Nd2NiRu (P21/m), (100) surface; r²SCAN (remark: on (100), S next to Nd and Ni, H to Ru); r2SCAN final-state (FS) energy of H2S split into neighbouring adsorbates -3.06 eV
Fe-Pt compound Fe3Pt7 (C2/m), (11-1) surface; r²SCAN (remark: on (11−1), S next to Fe and Pt, H to Pt); r2SCAN final-state (FS) energy of H2S split into neighbouring adsorbates -1.51 eV
Fe-Ni-Zn compound Fe4Ni5Zn (Pmmm), (110) surface; r²SCAN (remark: on (110), next to Fe and Ni); r2SCAN final-state (FS) energy of H2S split into neighbouring adsorbates -2.14 eV
Co-Ni-Pt compound CoNiPt2 (P4/mmm), (102) surface; r²SCAN (remark: on (102), S next to Ni, H to Ni and Pt); r2SCAN final-state (FS) energy of H2S split into neighbouring adsorbates -1.72 eV
NiRuGa2 (P4/mmm), (111) surface; r²SCAN (remark: on (111), S next to Ga and Ru, H to Ni and Ru); r2SCAN final-state (FS) energy of H2S split into neighbouring adsorbates -1.14 eV
Mn-Ni-Zn compound MnNi4Zn3 (R-3m), (01-18) surface; r²SCAN (remark: on (01−18), next to Mn and Ni); r2SCAN final-state (FS) energy of H2S split into neighbouring adsorbates -2.58 eV
Ni2B (I4/mcm), (211) surface; r²SCAN (remark: on (211), S next to Ni, H to B and Ni); r2SCAN final-state (FS) energy of H2S split into neighbouring adsorbates -1.73 eV
Y-Ni-Zn compound YNi9Zn2 (P4/mbm), (001) surface; r²SCAN (remark: on the Ni side of (001), next to Ni); r2SCAN final-state (FS) energy of H2S split into neighbouring adsorbates -1.73 eV
TmNiB4 (thulium nickel boride) (Pbam), (211) surface; r²SCAN (remark: on (211), next to B and Tm); r2SCAN final-state (FS) energy of H2S split into neighbouring adsorbates -2.63 eV
Hf-Pd-Zn compound Hf2Pd3Zn (P4mm), (110) surface; r²SCAN (remark: on (110), next to Hf and Pd); r2SCAN final-state (FS) energy of H2S split into neighbouring adsorbates -2.07 eV
Ba3Pd4P4 (barium palladium phosphide) (Pmmm), (112) surface; r²SCAN (remark: on (112), S next to Ba, H to Pd); r2SCAN final-state (FS) energy of H2S split into neighbouring adsorbates -0.82 eV; DFT-r2SCAN transition-state energy for bond cleavage in H2S -0.719 eV
LaNi3Zn2 (P6/mmm), (10-10) surface; r²SCAN (remark: on the LaNi side of (10−10), next to La and Ni); r2SCAN final-state (FS) energy of H2S split into neighbouring adsorbates -3.61 eV
D019 Ni3In (10-10); r²SCAN (remark: on (10−10), S next to In and Ni, H to Ni); r2SCAN final-state (FS) energy of H2S split into neighbouring adsorbates -1.51 eV
Ni2TiSi (nickel titanium silicide) (Pnma), (101) surface; r²SCAN (remark: on (101), next to Ni and Ti); r2SCAN final-state (FS) energy of H2S split into neighbouring adsorbates -2.35 eV
Mn-Ni-Al compound MnNi6Al (P4/mmm), (112) surface; r²SCAN (remark: on (112), next to Mn and Ni); r2SCAN final-state (FS) energy of H2S split into neighbouring adsorbates -2.38 eV
BaPd4P2 (barium palladium phosphide) (Cmmm), (010) surface; r²SCAN (remark: on (010), S next to Ba, H to P and Pd); r2SCAN final-state (FS) energy of H2S split into neighbouring adsorbates -0.84 eV